First-principles data

compound	symmetry	theory	result
Ba2S3	Cm	r²SCAN+rVV10	electron density of states mass 3.7 m_e; effective density of conduction states at 300 K 1.8e+20 per cm³; distance to the next conduction band 0.55 eV; hole mass 1.4 m_e; hole density of states mass 1.8 m_e; effective density of valence states at 300 K 6.2e+19 per cm³
vanadium chloride (VCl$_{5}$)	#2	r²SCAN+rVV10	electron density of states mass 12 m_e; effective density of conduction states at 300 K 9.8e+20 per cm³; distance to the next conduction band 0.00 eV; hole mass 4.2 m_e; hole density of states mass 6.3 m_e; effective density of valence states at 300 K 3.9e+20 per cm³
KBaAsS$_{3}$	#14	r²SCAN+rVV10	electron density of states mass 4.5 m_e; effective density of conduction states at 300 K 2.4e+20 per cm³; distance to the next conduction band 0.00 eV; hole mass 2.0 m_e; hole density of states mass 2.9 m_e; effective density of valence states at 300 K 1.2e+20 per cm³
K3Li2NbF9	P-3m1	r2SCAN	electron density of states mass 20 m_e; effective density of conduction states at 300 K 2.2e+21 per cm³; distance to the next conduction band of its spin 0.00 eV; distance to the conduction bottom of the other spin 0.43 eV; hole mass 25 m_e; hole density of states mass 13 m_e
double perovskite Ca$_{2}$ScTaO$_{6}$	-	r2SCAN	electron density of states mass 0.97 m_e; effective density of conduction states at 300 K 2.4e+19 per cm³; distance to the next conduction band 0.06 eV; hole mass 3.8 m_e; hole density of states mass 5.8 m_e; effective density of valence states at 300 K 3.5e+20 per cm³
indium aluminum chloride (InAl$_{2}$Cl$_{8}$)	#12	r²SCAN+rVV10	electron density of states mass 7.8 m_e; effective density of conduction states at 300 K 5.5e+20 per cm³; distance to the next conduction band of its spin 2.87 eV; hole mass 13 m_e; hole density of states mass 14 m_e; effective density of valence states at 300 K 1.3e+21 per cm³
LaPtSbO6	P312	r2SCAN	electron density of states mass 6.9 m_e; effective density of conduction states at 300 K 4.5e+20 per cm³; distance to the next conduction band 0.21 eV; hole mass 3.4 m_e; hole density of states mass 9.5 m_e; effective density of valence states at 300 K 7.3e+20 per cm³
potassium terbium copper sulfide (KTb$_{2}$CuS$_{4}$)	#63	r2SCAN	electron density of states mass 0.92 m_e; effective density of conduction states at 300 K 2.2e+19 per cm³; distance to the next conduction band 0.00 eV; hole mass 0.97 m_e; hole density of states mass 1.3 m_e; effective density of valence states at 300 K 3.7e+19 per cm³
Ca5GeBi2	Pnma	r²SCAN+rVV10	electron density of states mass 0.87 m_e; effective density of conduction states at 300 K 2e+19 per cm³; distance to the next conduction band 0.06 eV; hole mass 0.55 m_e; hole density of states mass 1.1 m_e; effective density of valence states at 300 K 3e+19 per cm³
CaLaTiO4	Aem2	r²SCAN+U	electron density of states mass 2.6 m_e; effective density of conduction states at 300 K 1e+20 per cm³; distance to the next conduction band of its spin 0.09 eV; hole mass 4.6 m_e; hole density of states mass 7.5 m_e; effective density of valence states at 300 K 5.1e+20 per cm³
KSbIF$_{3}$	#2	r2SCAN	electron density of states mass 1.9 m_e; effective density of conduction states at 300 K 6.7e+19 per cm³; distance to the next conduction band 0.10 eV; hole mass 3.6 m_e; hole density of states mass 6.3 m_e; effective density of valence states at 300 K 4e+20 per cm³
Ag$_{2}$In$_{2}$GeSe$_{6}$	#9	r²SCAN+rVV10	electron density of states mass 0.18 m_e; effective density of conduction states at 300 K 1.9e+18 per cm³; distance to the next conduction band 0.58 eV; hole mass 1.2 m_e; hole density of states mass 1.2 m_e; effective density of valence states at 300 K 3.4e+19 per cm³